DFT results

When Li4EuIn (space group I4/mmm) is calculated with r2SCAN meta-GGA, the formation energy is -0.04 eV/atom.